DFT results

| Formula | Symmetry | Case | Functional | Remark | Result |
|---|---|---|---|---|---|
| Rb2TiCl4Br2 | I4/mmm | (100) surface, 3.6 Å film | hybrid DFT (HSE06) | - | average nearest-neighbor distance 2.602 Å; film thickness measured between the outermost atomic centers 3.296 Å; shortest nearest-neighbor distance 2.341 Å |
| CuAl4 | R-3m | (10-11) surface, 7.3 Å film | EAM (force field) | - | E_surf 1.13 J m⁻² |
| Ir2ZnGa | P4/mmm, no. 123 | - | hybrid DFT (HSE06) | doubtful: it includes the strain energy of another functional's geometry | heat of formation -0.50 eV per atom |
| ZrCu3 | P63/mmc | (0001) surface, 6.3 Å film | r²SCAN+SOC | - | N(E) within ~0.2 eV of EF 0.935 states/eV per atom |
| LaRh6Ge3As | P-6m2, no. 187 | Zn-on-Ge substitution (ZnGe), 1 out of 9 | r²SCAN+SOC | - | N(E) within ~0.4 eV of EF 0.391 states/eV per atom |
| (100)-oriented Mg4Zr5 surface | I4/mmm, no. 139 | 4.7 Å thin film | DFT (r2SCAN) | - | N(E) within ~0.2 eV of EF 1.193 states/eV per atom |
| purple plague (gold dialuminide) | - | - | DFT (PBEsol) | - | N(E) within ~0.2 eV of EF 0.305 states/eV per atom; ⟨vF⟩ 10.91 10⁵ m/s |
| ordered Zr0.25Ti0.75Si0.875Ge0.125 | Cm, no. 8 | neutral missing Si atom (VSi) (site 2 of 5), 32-atom cell, chemical potentials of the pure elements | SevenNet-l3i5 (machine-learned potential) | - | formation energy 2.07 eV |